Calculated properties

Q: What does r2SCAN+rVV10 give for rhombohedral AuBa2Ga (R3m, no. 160)?
A: The electronic DOS at the Fermi energy is 0.65 per eV per atom.

Task: estimate the r2SCAN meta-GGA result for tetragonal InNi4Si3Y2 (P-4m2, no. 115).
Answer: electronic DOS at the Fermi energy 0.51 per eV per atom

Q: What does r2SCAN meta-GGA give for tetragonal Fe2Rh9Ru (P4/mmm, no. 123)?
A: The electronic DOS at the Fermi energy is 0.91 per eV per atom.

Task: estimate the r2SCAN meta-GGA result for monoclinic CuSiY2 (P2_1/m, no. 11).
Answer: electronic DOS at the Fermi energy 0.51 per eV per atom

Q: What does r2SCAN meta-GGA give for orthorhombic Ga4IrLa2Rh (Amm2, no. 38)?
A: The electronic DOS at the Fermi energy is 0.62 per eV per atom.

Task: estimate the r2SCAN+U result for cubic Cu3Ni4O12Y (Im-3, no. 204).
Answer: electronic DOS at the Fermi energy 0.17 per eV per atom

Q: What does r2SCAN meta-GGA give for orthorhombic Al2MnTi8 (Immm, no. 71)?
A: The electronic DOS at the Fermi energy is 0.68 per eV per atom.

Task: estimate the r2SCAN+rVV10 result for Cu6TiNbTe8 (P-4m2).
Answer: electronic DOS at the Fermi energy 0.63 per eV per atom